First-principles data

At the r2SCAN+rVV10 level, a lead-on-indium substitution (site 1 of 5) in In$_{5}$Ga$_{2}$P$_{2}$As$_{5}$ (Cm, no. 8) (1-in-20 replacement) (remark: doubtful) shows a net spin moment of the cell of 0.333 μB and a largest spin moment on one atom of 0.041 μB.

According to r2SCAN+D3(BJ), a platinum-on-copper substitution in stannite-type Cu$_{2}$HgSiTe$_{4}$ (1-in-8 replacement) has a substitution energy of 0.7 eV.

According to PBEsol+DMFT, CrTaC$_{2}$ (P4/mmm, no. 123) has a calculated band gap of 0.0 eV.

According to DFT-HSE06, a tungsten-on-silicon substitution in beta-YDS (1-in-6 replacement) has a calculated widest gap near the Fermi level of 3.752 eV, a calculated gap between filled and empty levels of 2.516 eV, a net spin moment of the cell of 2 μB and a largest spin moment on one atom of 0.927 μB.

According to PET-OMat-S (machine-learned potential), Co$_{2}$Cu$_{2}$Ni (C2/m, no. 12) has a bulk modulus of 172 GPa.

At the DFT-HSE06 level, a zirconium-on-aluminum substitution in WAl$_{12}$ (Im$\bar{3}$, no. 204) (1-in-24 replacement) shows a substitution energy of 0.0 eV.

At the r2SCAN+SOC level, a barium-on-potassium substitution in KAuBr$_{6}$ (P$\bar{1}$, no. 2) (1-in-4 replacement) (remark: doubtful: it includes the strain energy of another functional's geometry) shows a substitution energy of -2.5 eV.

According to rVV10, PdSnSe$_{4}$ (P2/m, no. 10) has an energy of formation of -0.3 eV per atom.

According to HSE03, MnCo5 (P4/mmm) (remark: doubtful) has a net moment of 2.1 μB per atom.

According to rVV10, Ga substituting for N in PtN2 (Pa-3) (1 in 16) (remark: doubtful: it includes the strain energy of another functional's geometry) has a substitution energy of 3.1 eV.

At the DD-r2SCANH level, a bismuth-on-tin substitution in SnS$_{2}$ (tin(IV) sulfide) (I$\bar{4}$2d, no. 122) (1-in-10 replacement) (remark: doubtful) shows a calculated widest gap near the Fermi level of 1.552 eV. In the lab, undoped SnS2 (hexagonal, P-3m1) shows a band gap of 2.22 eV (300 K).

According to DFT-HSE06, Br substituting for Te in Li2PdTeO6 (R3) (1 in 4) has a calculated gap between filled and empty levels of 1.659 eV, a net spin moment of the cell of 1 μB and a largest spin moment on one atom of 0.242 μB.

At the DFT-PBEsol level, ZrAuAl$_{2}$ (P4/mmm, no. 123) shows a density of states within about 0.4 eV of the Fermi level of 0.398 states/eV per atom.

At the vdW-DF-C09 level, a SrLa$_{2}$(10$\bar{1}$1) slab (P$\bar{3}$m1, no. 164) (film thickness 18.6 Å) shows a surface energy of 1.0 J/m².

According to sX-LDA, the (100) surface of Rb2HOCl (P21/m) (12.5 Å film) (remark: doubtful: it includes the strain energy of another functional's geometry) has a surface energy of 0.2 J/m².

According to DFT-PBEsol, a NiGeO$_{3}$(11$\bar{2}$0) slab (R$\bar{3}$, no. 148) (film thickness 9.9 Å) has an electron affinity of 5.8 eV.